First-principles data

Formula	Symmetry	Theory	Formation energy from the elements [eV/atom]
InAl<sub>3</sub>P<sub>2</sub>As<sub>2</sub>	Cmm2	PET-MAD-S 1.6 (machine-learned potential)	-0.58